vacuum-separated HfO<sub>2</sub> (111) slab containing 6 cation planes and constructed from the non-centrosymmetric orthorhombic structure (space group Pca2_1), c-polarized, +P face with 1 extra OH⁻ and −P face with 1 extra H⁺, doped 2 La for Hf with 1 O vacancy per 45 Å² cell, dopants at the −P surface by LDA on r²SCAN+rVV10 geometries (remark: not checked against measurements; includes a lasting rearrangement of the host; sensitive to the arrangement of H) → change in the vacuum level difference across the slab relative to the undoped slab (positively polarised face minus negatively polarised face) 0.67 eV
unsupported (101) nanosheet comprising 6 cationic layers of t-ZrO<sub>2</sub> (P42/nmc), indexed on a 3.6 × 3.6 × 5.2 Å cell, with 2 H2O taken up on each face, doped with 1 Sr for Zr and 1 O vacancy per 45 Å² cell, dopants in the outermost cation layer by r²SCAN+rVV10 (remark: not checked against measurements; sensitive to the arrangement of H) → ΔE<sub>vac</sub>(doped) − ΔE<sub>vac</sub>(undoped) with ΔE<sub>vac</sub> taken as dopant-side face minus far face -1.14 eV
vacuum-separated HfO<sub>2</sub> (001) slab containing 6 cation planes and constructed from the non-centrosymmetric orthorhombic structure (space group Pca2_1), polar axis c, 1×2 cell, with 2 × (OH⁻ added on the positive face and H⁺ added on the negative face), doped with 1 N for O and 1 F for O per 52 Å² cell, dopants in the outermost cation layer at the polarization's positive face by PBEsol on r²SCAN+rVV10 geometries (remark: not checked against measurements; includes a lasting rearrangement of the host; sensitive to the arrangement of H) → change in the vacuum level difference across the slab relative to the undoped slab (positively polarised face minus negatively polarised face) -0.55 eV
a free-standing (-111) film of 6 cation layers cut from monoclinic (P21/c) HfO2, with 2 H2O taken up on each face, doped with 1 Al for Hf and 1 interstitial H per 44 Å² cell, dopants in the outermost cation layer by PBEsol on r²SCAN+rVV10 geometries (remark: not checked against measurements; sensitive to the arrangement of H) → ΔE<sub>vac</sub>(doped) − ΔE<sub>vac</sub>(undoped) with ΔE<sub>vac</sub> taken as dopant-side face minus far face -0.19 eV